crystal & symmetry & system & functional & result \\
\hline
IrB & P-6m2 & - & r2SCAN+rVV10 & volume 11 Å³/atom \\
hBN:C [C_B at (0,0), (1,0), (2,0) + C_N at (-1,-1), (0,0), (1,-1), strain (−1%, −1%)] & - & - & r2SCAN Berry phase and orbital centroids & Stark dipole 18.5 D \\
rock-salt lanthanum monosulfide & Fm-3m & - & r2SCAN, with faces that PET-OMat relaxed and DFT didn't & formation energy of a 5 nm particle, from slabs that a learned potential alone relaxed -2.312 eV per atom \\
GaAs with 30% AlAs, doped with 10^18.5 cm⁻³ Zn, grown at 400 °C with anion share 0.67 & - & - & VASP (PBEsol with hybrid band edges) & log10 of the holes per cm³ 18.27; acceptor level 0.0440 eV; supersaturation -0.0123 eV \\
HfAlB4 & P6/mmm & - & DFT (r2SCAN) & energy of formation -0.5 eV/atom \\
Co11Ni12B6 & Fm-3m & - & DFT (r2SCAN) & largest atomic moment 2.28 μB; magnetisation 0.87 T; size of the spin polarisation at Fermi level 55 %; lead of parallel spins over the best other order 40 meV per magnetic atom \\
Si: silicon with 3 Au added and 1 Si removed, in charge state −1, structure dd8cf4 & - & - & DFT (r2SCAN) & energy from the start -1.13 eV \\
magnesium aluminate spinel & Fd-3m & Mn$_{\mathrm{Mg}}$ & r2SCAN, against HSE06's band edges & defect's donor level, below the conduction-band bottom 4.76 eV \\